At the hybrid DFT (HSE06) level, Pt on Si's site in 4H-SiC [P63mc] (4H polytype, charge -2, spin 1, on the hexagonal site of Si, about C3v symmetry, nucleus: C with 3 Si at 1.80 to 1.81 Å and 1 Pt at 2.13 Å, 2.13 Å from the atom with the most spin) (remark: the ground state is unsure) shows a smallest-magnitude principal component of the carbon-13 HFC tensor of -4.51 MHz, an intermediate-magnitude principal value of the ¹³C hyperfine tensor of -4.51 MHz, an A(¹³C) principal value (largest in magnitude) of -6.24 MHz and a core spin-polarisation contribution to the ¹³C Fermi contact term of -0.89 MHz.
At the optB88-vdW on rev-vdW-DF2 geometries level, an ordered monolayer of the alkyne C8H6 (R-C≡CH → RCC* + ½ H2, R = phenyl) on bare Ir(111) (3.93 molecules per nm², 2 per cell) (remark: not checked against measurements; noisy by about 0.05 eV) shows a bare-substrate work function of 5.77 eV.
According to DFT (r2SCAN), S on the O site in beta-gallium(III) oxide [C2/m, monoclinic] (at the O site with 3 Ga neighbors (average distance 1.91 Å), spin moment 0 μB in the +2 charge state and 1 μB in the +1 charge state) (remark: one charge is never the lowest (negative U)) has a generalised configuration coordinate offset ΔQ between the +2 and +1 charge states of 5.25 amu^½ Å and a largest atomic displacement between the +2 and +1 charge states of 0.77 angstrom.
At the binary-encounter-Bethe (BEB) theory on Hartree-Fock orbitals with an ωB97M-V threshold level, gaseous AlMe2(CF3) (name: dimethyl(trifluoromethyl)aluminium) (remark: this method missed its lab check) shows a maximum total ionisation cross section by electron impact of 12.5 Å².
According to B3LYP-D4/C-PCM with 12 explicit outer waters, aqueous-phase [Ir(C$_2$H$_3$N$_3$)(OH)(H$_2$O)$_4$]2+ (octahedral, singlet, ligand bound by 1 ring N, protonated at ring N; ligand, in any protonation state: 1,2,4-triazole) has an average Ir–N(ring) bond length of 1.998 angstrom, an Ir–O(H) bond length (avg.) of 2.042 angstrom, a ⟨r(Ir–OH2)⟩ of 2.088 angstrom, a number of hydrogen bonds accepted from the solute by outer-shell water molecules of 8 and a total number of HBs accepted from the outer solvating waters of 4.
At the DFT (r2SCAN) level, H_i in a-In-W-Zn-O (In:W:Zn = 3:1:2) (+1 charge, hydroxyl H on an O linked to In at 2.21, 2.25, 2.25 Å, next O at 1.52 Å from H) (remark: a learned potential made the glass; this method's wavenumbers just missed their lab check) shows a ν_O-H (harmonic) of 2510 cm⁻¹, an O–H bond length of 1.029 angstrom and a Bader atomic charge of H of 0.63 e.
According to G0W0@ωB97X-D3(BJ)//ωB97X-D3(BJ), gaseous Mo(CO)4(PF3) (name: tetracarbonyl(trifluorophosphine)molybdenum) (remark: not checked against measurements) has a binding energy of occupied level 13, counted from the highest, with levels of like energy grouped of 18.5 eV, a binding energy of occupied level 14, counted from the highest, with levels of like energy grouped of 19.1 eV, a binding energy of occupied level 15, counted from the highest, with levels of like energy grouped of 19.3 eV, a binding energy of occupied level 16, counted from the highest, with levels of like energy grouped of 19.3 eV, a binding energy of occupied level 17, counted from the highest, with levels of like energy grouped of 22.5 eV and a binding energy of occupied level 18, counted from the highest, with levels of like energy grouped of 33.9 eV.
According to RPBE on r2SCAN geometries, Ga diffusion by exchange with a vacancy in molybdenum disilicide [I4/mmm, tetragonal] (substitutional on the Si site, paired with V_Si) (remark: the same calculation in r2SCAN missed its lab check; may not be converged with the cell's size) has a diffusion activation energy at constant vacancy concentration of 0.68 eV.
At the rev-vdW-DF2 level, the reaction hfac* → CF3C(O)CC(CF3)O* + H* on Al/Cu-terminated η2-CuAl(001) (axes b < c < a) (hfac: hexafluoroacetylacetonate) (remark: a much lower path may exist) shows a d$_{TS}$(C-H), breaking bond of 1.56 angstrom, an absolute value of the transition-state imaginary frequency, frozen slab of 1170 cm⁻¹, a transition-state net Bader charge of the adsorbate of -2.01 e and a ZPE difference between transition state and initial state of -0.20 eV.
At the DFT (r2SCAN) level, Ru replacing Si at a full screw dislocation in silicon [Fd$\bar{3}$m, cubic] (Burgers vector 1/2⟨110⟩, line along ⟨110⟩, core structure: glide set, reconstructed with a double period, one defect per 15.4 Å of line) (remark: this method missed its lab check) shows a dislocation binding energy of the defect with charge 0, positive if attractive of 0.16 eV.
According to HSE06 ΔSCF on r2SCAN+rVV10 geometries, a C atom (in a molecule with no bond to the surface; bonded to 2 H and 2 C; one of 2 alike) of intact adsorbed (benzene)(1,3-cyclohexadiene)ruthenium on a-Al$_2$O$_3$ with OH coverage of 7.2 nm⁻² (surface concentration Γ = 0.90 nm⁻²) (remark: not checked against measurements; one small patch, and a learned potential made the glass; the surface is metastable, as it has a lower form) has a core-level C 1s binding-energy shift (relative to C bonded to 2 H and 2 C in gaseous Ru(C6H6)(chd)) of -0.43 eV.
According to hybrid DFT (HSE06), Li on the Al site neighboring O on the N site in aluminum nitride (charge +1, spin 1, about Cs symmetry, nucleus: Al with 4 N at 1.87 to 1.89 Å, 1.89 Å from the atom with the most spin, mean of 2 alike, the lower in isotropic coupling's size of 2 such) (remark: the isotropic part lacks core polarization) has a ²⁷Al isotropic hyperfine coupling constant of -12.9 MHz and a ²⁷Al anisotropic hyperfine constant b (A∥ = a + 2b) of 0.67 MHz.